DFT results

r²SCAN+rVV10 predicts that Rb$_{2}$Tm$_{2}$NpS$_{6}$ (C2/m) has a formation energy of -2.09 eV per atom.

r²SCAN gives Ba2EuPoO6 (C2/m) a formation energy of -2.43 eV per atom.

r²SCAN gives Y$_{2}$Ni$_{3}$Ge (P6$_{3}$/mmc) a formation energy of -0.54 eV per atom.

r²SCAN gives Ca$_{2}$B$_{8}$O$_{13}$(OH)$_{2}$ (P$\bar{1}$) a formation energy of -2.62 eV per atom.